DFT results

hexagonal ordered Ba0.5Sr0.5Ni2Si (P-6m2)
functional: r²SCAN
position of the reflectivity dip: 580 nm
dip reflectivity R_dip: 43 %

tetragonal ThAsTe (P4/nmm)
functional: r2SCAN+rVV10
position of the reflectivity dip: 720 nm
dip reflectivity R_dip: 27 %

trigonal YPd2AgGa2 intermetallic (P-3m1)
functional: r²SCAN
position of the reflectivity dip: 440 nm
dip reflectivity R_dip: 34 %

HfPd5 (Cmmm)
functional: r²SCAN
position of the reflectivity dip: 660 nm
dip reflectivity R_dip: 51 %

trigonal Mg6Ag10Zn intermetallic (P-31m)
functional: r²SCAN
position of the reflectivity dip: 520 nm
dip reflectivity R_dip: 73 %

tetragonal HfNbIn2 intermetallic (P4/mmm)
functional: r²SCAN
position of the reflectivity dip: 450 nm
dip reflectivity R_dip: 42 %

Dy3Cu4Si4 (Immm)
functional: r²SCAN
position of the reflectivity dip: 540 nm
dip reflectivity R_dip: 45 %

trigonal SrAu2Zn2In intermetallic (P-3m1)
functional: r²SCAN
position of the reflectivity dip: 460 nm
dip reflectivity R_dip: 63 %

tetragonal strontium silver gallium germanide Sr2Ag3GaGe4 (P-4m2)
functional: r²SCAN
position of the reflectivity dip: 610 nm
dip reflectivity R_dip: 49 %

hexagonal Ti6CP2 (P-62m)
functional: r²SCAN
position of the reflectivity dip: 460 nm
dip reflectivity R_dip: 41 %

tetragonal Rh2TaGa intermetallic (I4/mmm)
functional: r²SCAN
position of the reflectivity dip: 700 nm
dip reflectivity R_dip: 49 %

Bi2Cu2InO4S2 (I4/mmm)
functional: r2SCAN+rVV10
position of the reflectivity dip: 490 nm
dip reflectivity R_dip: 15 %

VFe3 (Fm-3m)
functional: r²SCAN
position of the reflectivity dip: 670 nm
dip reflectivity R_dip: 49 %

cubic palladium platinum selenide PdPt2Se4 (Fd-3m)
functional: r²SCAN
position of the reflectivity dip: 400 nm
dip reflectivity R_dip: 35 %

monoclinic Sr2GaSbAs (P21/m)
functional: r2SCAN+rVV10
position of the reflectivity dip: 610 nm
dip reflectivity R_dip: 27 %

tetragonal RhGeO4 (I41md)
functional: r²SCAN
position of the reflectivity dip: 440 nm
dip reflectivity R_dip: 19 %